{"compound": "alpha-aluminum oxide", "system": "substitutional magnesium impurity at the aluminum site neighboring a substitutional zinc impurity at the aluminum site, most favourable atomic arrangement for each defect charge", "method": "HSE06", "remark": "the supercell may bias an open shell's anisotropy; not checked against measurements", "slope of the formation energy with tensile biaxial strain in the (001) plane (charge 0) [meV/%]": -226, "slope of the formation energy with tensile strain under uniaxial stress along [100] (charge 0, minimum over orientations) [meV/%]": -95, "slope of the formation energy with tensile strain under uniaxial stress along [100] (charge 0, maximum over orientations) [meV/%]": -51}
{"compound": "monoclinic zirconium dioxide", "space_group": "P2₁/c", "system": "substitutional carbon impurity at the oxygen site neighboring a substitutional yttrium impurity at the zirconium site, most favourable atomic arrangement for each defect charge", "method": "HSE06", "remark": "the supercell may bias an open shell's anisotropy; not checked against measurements", "slope of the formation energy with tensile biaxial strain in the (001) plane (charge 0) [meV/%]": -235, "slope of the formation energy with tensile strain under uniaxial stress along [100] (charge 0) [meV/%]": -107}
{"compound": "quartz (silicon dioxide)", "space_group": "P3₂21", "system": "substitutional tin impurity at the silicon site neighboring an oxygen interstitial, most favourable atomic arrangement for each defect charge", "method": "r²SCAN", "remark": "the supercell may bias an open shell's anisotropy; not checked against measurements", "slope of the formation energy with tensile biaxial strain in the (001) plane (charge +1, Fermi level at the valence band top) [meV/%]": -106, "slope of the formation energy with tensile strain under uniaxial stress along [100] (charge +1, Fermi level at the valence band top, minimum over orientations) [meV/%]": -91, "slope of the formation energy with tensile strain under uniaxial stress along [100] (charge +1, Fermi level at the valence band top, maximum over orientations) [meV/%]": 30}